When elpasolite Cs<sub>2</sub>NaScF<sub>6</sub> (Fm-3m) is calculated with SevenNet-l3i5+D3(BJ) (machine-learned potential), the cell volume per atom is 17.5 Å3/atom.